DFT results

Al4AsP3 in Pm / HSE06 (remark: doubtful: it includes the strain energy of another functional's geometry) / AlP–AlAs mixing energy (R-3m endmembers as reference) 10.36 meV/atom